First-principles data

We ran rVV10 on HfVSe3Te in No. 8 and found that its E_form is -0.8 eV per atom.
When the (110) surface of Hf5Fe4Zn in P4/mmm (6.6 Å film) is calculated with HSE06, the density of states within about 0.2 eV of the Fermi energy is 0.473 states/eV per atom, the spin polarisation of the electronic states near the Fermi level is -4.58 % and the largest local magnetic moment (spin contribution) is 2.510 μ_B.
When Rh5NiAl4 in No. 123 is calculated with r2SCAN, the theoretical band-gap energy is 0.0 eV.
We ran r²SCAN+D3(BJ) on Si substituting for Sn in ilmenite CdSnO3 in R-3 (1 in 8) and found that its substitution energy is -2.4 eV.
When a Zr atom occupying a Ti lattice site in Sr3TiO5 in No. 140 (on 1 of 4 sublattice sites) is calculated with r²SCAN50, the theoretical largest eigenvalue gap in the neighborhood of the Fermi level is 7.860 eV and the theoretical energy gap between occupied and unoccupied states is 7.860 eV.
When a neutral Se vacancy defect (site 1 of 4) in Mg2Pb5Se7 in No. 2 (28-atom supercell, referenced to the pure elements) is calculated with PBEsol, the formation enthalpy is 2.4 eV.
We ran r2SCAN on a Be atom occupying an Al lattice site in MoSi2-type Cr2Al (11.1% Be substitution) and found that its unit cell dimension a is 2.926 Å, its c is 8.537 Å, its ⟨d⟩ from the doped site to its 14 NNs is 2.678 Å and its relative change in volume per atom is -1.357 %.
We ran PBEsol on Ta3Si2 in P4/mbm and found that its density of states within about 0.4 eV of the Fermi energy is 0.530 states/eV per atom, its arithmetic mean of the Voigt and Reuss shear moduli is 121.3 GPa, its isotropic Young's modulus in the Voigt–Reuss–Hill (VRH) scheme is 308.3 GPa, its single-crystal elastic constant C11 is 375.1 GPa, its single-crystal elastic constant C12 is 157.2 GPa and its single-crystal elastic constant C13 is 160.7 GPa.
When Tl substituting for In (site 1 of 2) in HfTiNi2Cu2In2 in P-4m2 (1 in 8) is calculated with optPBE-vdW (remark: doubtful: it includes the strain energy of another functional's geometry), the substitution energy is 0.9 eV.
We ran r2SCAN on a neutral K vacancy defect (site 2 of 2) in K3In2Br5 in No. 139 (30-atom supercell, referenced to the pure elements) and found that its formation enthalpy is 3.5 eV.
When a neutral La-on-Ga antisite (4-fold site) in La2Pt4Ga3Si in P-4m2 (30-atom cell, from the pure elements) is calculated with SevenNet-0 (machine-learned potential), the formation enthalpy is 1.1 eV.
We ran r2SCAN on the (001) surface of TlMnCl3 in Pnma (7.2 Å film) and found that its largest local magnetic moment (spin contribution) is 4.524 μ_B.
We ran MACE-MPA-0 (machine-learned potential) on the (10-10) surface of SrRuGe3 in P63/mmc (10.6 Å film) and found that its surface energy is 0.7 J/m².
We ran LDA on an In atom occupying a Si lattice site in Fe3Al2Si in No. 164 (on 1 of 9 sublattice sites) (remark: doubtful: it includes the strain energy of another functional's geometry) and found that its substitution energy is 4.5 eV.
When CrTiZrN3 in I4mm is calculated with HSE06, the density of states within about 0.4 eV of the Fermi energy is 0.268 states/eV per atom, the spin polarisation of the electronic states near the Fermi level is -7.01 % and the largest local magnetic moment (spin contribution) is 2.827 μ_B.
When a neutral Hf vacancy defect in Hf6C in No. 162 (supercell size: 28 atoms) is calculated with r2SCAN, the mean radial displacement of the defect's first coordination shell (positive outward) is 0.066 Å and the maximum host-atom displacement is 0.114 Å.